DFT results

formula & space group & functional & result \\
\hline
MgCdI4 & R-3m & r2SCAN+rVV10 & electron mass (in the ab plane) 0.46 m_e; electron mass (along c) 11 m_e \\
ZnPd3B & Cc & r2SCAN & mean Bader charge (Pd) -0.24 e; mean Bader charge (Zn) 0.55 e; mean Bader charge (B) 0.18 e \\